Q: What does HSE06 on r2SCAN geometries give for β-Ga2O3 (C2/m) with Mn on 4.17% of the Ga sites (1.6×10²¹ cm⁻³) (periodic array of neutral dopants, site beside 6 O, at the undoped r2SCAN lattice, site symmetry m, no spin-orbit coupling) (remark: not checked against measurements; another form is close in energy, and other methods may prefer it)?
A: The mean energy of the lowest minority-spin Mn d level in the conduction band (above the valence band edge) is 5.93 eV, the bottom of the lowest minority-spin Mn d level in the conduction band (above the valence band edge) is 5.79 eV, the top of the lowest minority-spin Mn d level in the conduction band (above the valence band edge) is 6.07 eV, the filling of the lowest minority-spin Mn d level in the conduction band is 0.0 % and the share on Mn of the lowest minority-spin Mn d level in the conduction band is 89 %.

Task: estimate the TASK on r2SCAN geometries result for Ge (Fd-3m) with Mn on 1.56% of the Ge sites (6.8×10²⁰ cm⁻³) (periodic array of neutral dopants, at the undoped r2SCAN lattice, no spin-orbit coupling, conduction band edge taken at L) (remark: not checked against measurements; its carriers are neither clearly free nor bound; the valence band edge is ill-defined).
Answer: mean energy of the lowest minority-spin Mn d level in the conduction band (above the valence band edge) 1.88 eV, bottom of the lowest minority-spin Mn d level in the conduction band (above the valence band edge) 1.32 eV, top of the lowest minority-spin Mn d level in the conduction band (above the valence band edge) 2.61 eV, filling of the lowest minority-spin Mn d level in the conduction band 0.0 % and share on Mn of the lowest minority-spin Mn d level in the conduction band 35 %